CaSnN2 in I-42d | r2SCAN + spin-orbit coupling | valence-band spin splitting Δ_v 0.00 meV | conduction band spin-splitting energy 0.00 meV
TcAlSi in P4/nmm | r2SCAN + spin-orbit coupling | valence-band spin splitting Δ_v 0.00 meV | valence-band spin-splitting coefficient α 0.00 eV Å | conduction band spin-splitting energy 0.00 meV | conduction-band spin-splitting coefficient α 0.00 eV Å
NaCdInBr6 in P312 | r2SCAN + spin-orbit coupling | valence-band spin splitting Δ_v 57 meV | valence-band spin-splitting coefficient α 0.25 eV Å | conduction band spin-splitting energy 0.00 meV
NaLiTe in Pnma | r2SCAN + spin-orbit coupling | valence-band spin splitting Δ_v 0.00 meV | valence-band spin-splitting coefficient α 0.00 eV Å | conduction band spin-splitting energy 0.00 meV | conduction-band spin-splitting coefficient α 0.00 eV Å
MgCdPtO4 in Imma | r2SCAN + spin-orbit coupling | valence-band spin splitting Δ_v 0.00 meV | valence-band spin-splitting coefficient α 0.00 eV Å | conduction band spin-splitting energy 0.00 meV | conduction-band spin-splitting coefficient α 0.00 eV Å
C14H16O4Se in C2/c | r2SCAN + spin-orbit coupling | valence-band spin splitting Δ_v 0.00 meV | valence-band spin-splitting coefficient α 0.00 eV Å | conduction band spin-splitting energy 0.00 meV | conduction-band spin-splitting coefficient α 0.00 eV Å
LaCdAsO in P4/nmm | r2SCAN + spin-orbit coupling | valence-band spin splitting Δ_v 0.00 meV | valence-band spin-splitting coefficient α 0.00 eV Å | conduction band spin-splitting energy 0.00 meV | conduction-band spin-splitting coefficient α 0.00 eV Å
RaZrV2O8 in P-3m1 | r2SCAN + spin-orbit coupling | valence-band spin splitting Δ_v 0.00 meV | valence-band spin-splitting coefficient α 0.00 eV Å | conduction band spin-splitting energy 0.00 meV | conduction-band spin-splitting coefficient α 0.00 eV Å
KAlGeO4 in P63 | r2SCAN + spin-orbit coupling | valence-band spin splitting Δ_v 12 meV | conduction band spin-splitting energy 0.00 meV
ScIn2AlO6 in R3 | r2SCAN + spin-orbit coupling | valence-band spin splitting Δ_v 2 meV | conduction band spin-splitting energy 0.00 meV
FrK(ClO4)2 in R-3m | r2SCAN + spin-orbit coupling | valence-band spin splitting Δ_v 0.00 meV | valence-band spin-splitting coefficient α 0.00 eV Å | conduction band spin-splitting energy 0.00 meV | conduction-band spin-splitting coefficient α 0.00 eV Å
C13H12ClNO2 in P-1 | r2SCAN + spin-orbit coupling | valence-band spin splitting Δ_v 0.00 meV | valence-band spin-splitting coefficient α 0.00 eV Å | conduction band spin-splitting energy 0.00 meV | conduction-band spin-splitting coefficient α 0.00 eV Å
Sr2CuInO3S in P4/nmm | r2SCAN + spin-orbit coupling | valence-band spin splitting Δ_v 0.00 meV | valence-band spin-splitting coefficient α 0.00 eV Å | conduction band spin-splitting energy 0.00 meV | conduction-band spin-splitting coefficient α 0.00 eV Å
TeSO4 in Cc | r2SCAN + spin-orbit coupling | valence-band spin splitting Δ_v 0.00 meV | conduction band spin-splitting energy 130 meV
Na2LiBiMg2O6 in C2/m | r2SCAN + spin-orbit coupling | valence-band spin splitting Δ_v 0.00 meV | valence-band spin-splitting coefficient α 0.00 eV Å | conduction band spin-splitting energy 0.00 meV | conduction-band spin-splitting coefficient α 0.00 eV Å
Cs4PbSn3Cl12 in Im-3m | r2SCAN + spin-orbit coupling | valence-band spin splitting Δ_v 0.00 meV | valence-band spin-splitting coefficient α 0.00 eV Å | conduction band spin-splitting energy 0.00 meV | conduction-band spin-splitting coefficient α 0.00 eV Å
C9H12OS5 in P-1 | r2SCAN + spin-orbit coupling | valence-band spin splitting Δ_v 0.00 meV | valence-band spin-splitting coefficient α 0.00 eV Å | conduction band spin-splitting energy 0.00 meV | conduction-band spin-splitting coefficient α 0.00 eV Å
C11H11N9O3 in P-1 | r2SCAN + spin-orbit coupling | valence-band spin splitting Δ_v 0.00 meV | valence-band spin-splitting coefficient α 0.00 eV Å | conduction band spin-splitting energy 0.00 meV | conduction-band spin-splitting coefficient α 0.00 eV Å
KYTeS in R3m | r2SCAN + spin-orbit coupling | valence-band spin splitting Δ_v 0.00 meV | conduction band spin-splitting energy 0.00 meV | conduction-band spin-splitting coefficient α 0.08 eV Å
Cs2ZnRu(CN)6 in Fm-3m | r2SCAN + spin-orbit coupling | valence-band spin splitting Δ_v 0.00 meV | valence-band spin-splitting coefficient α 0.00 eV Å | conduction band spin-splitting energy 0.00 meV | conduction-band spin-splitting coefficient α 0.00 eV Å
SrBi2SnS6 in R3 | r2SCAN + spin-orbit coupling | valence-band spin splitting Δ_v 17 meV | valence-band spin-splitting coefficient α 0.30 eV Å | conduction band spin-splitting energy 640 meV
LiAuThTe3 in Cmcm | r2SCAN + spin-orbit coupling | valence-band spin splitting Δ_v 0.00 meV | valence-band spin-splitting coefficient α 0.00 eV Å | conduction band spin-splitting energy 0.00 meV | conduction-band spin-splitting coefficient α 0.00 eV Å
LaBiSe3 in Cmcm | r2SCAN + spin-orbit coupling | valence-band spin splitting Δ_v 0.00 meV | valence-band spin-splitting coefficient α 0.00 eV Å | conduction band spin-splitting energy 0.00 meV | conduction-band spin-splitting coefficient α 0.00 eV Å
BiInGeO5 in C2/c | r2SCAN + spin-orbit coupling | valence-band spin splitting Δ_v 0.00 meV | valence-band spin-splitting coefficient α 0.00 eV Å | conduction band spin-splitting energy 0.00 meV | conduction-band spin-splitting coefficient α 0.00 eV Å
BaAgInP2 in C2/m | r2SCAN + spin-orbit coupling | valence-band spin splitting Δ_v 0.00 meV | valence-band spin-splitting coefficient α 0.00 eV Å | conduction band spin-splitting energy 0.00 meV | conduction-band spin-splitting coefficient α 0.00 eV Å
InSeS in P21/c | r2SCAN + spin-orbit coupling | valence-band spin splitting Δ_v 0.00 meV | valence-band spin-splitting coefficient α 0.00 eV Å | conduction band spin-splitting energy 0.00 meV | conduction-band spin-splitting coefficient α 0.00 eV Å
C14H14ClN3O2 in P21 | r2SCAN + spin-orbit coupling | valence-band spin splitting Δ_v 0.00 meV | conduction band spin-splitting energy 0.00 meV
PtSe2 in Pbca | r2SCAN + spin-orbit coupling | valence-band spin splitting Δ_v 0.00 meV | valence-band spin-splitting coefficient α 0.00 eV Å | conduction band spin-splitting energy 0.00 meV | conduction-band spin-splitting coefficient α 0.00 eV Å
RbVCl6 in C2/m | r2SCAN + spin-orbit coupling | valence-band spin splitting Δ_v 0.00 meV | valence-band spin-splitting coefficient α 0.00 eV Å | conduction band spin-splitting energy 0.00 meV | conduction-band spin-splitting coefficient α 0.00 eV Å
PbMgCdF6 in P-31c | r2SCAN + spin-orbit coupling | valence-band spin splitting Δ_v 0.00 meV | valence-band spin-splitting coefficient α 0.00 eV Å | conduction band spin-splitting energy 0.00 meV | conduction-band spin-splitting coefficient α 0.00 eV Å
IrSb2 in P21/c | r2SCAN + spin-orbit coupling | valence-band spin splitting Δ_v 0.00 meV | valence-band spin-splitting coefficient α 0.00 eV Å | conduction band spin-splitting energy 0.00 meV | conduction-band spin-splitting coefficient α 0.00 eV Å
6H-Ba3ZnSb2O9 | r2SCAN + spin-orbit coupling | valence-band spin splitting Δ_v 0.00 meV | valence-band spin-splitting coefficient α 0.00 eV Å | conduction band spin-splitting energy 0.00 meV | conduction-band spin-splitting coefficient α 0.00 eV Å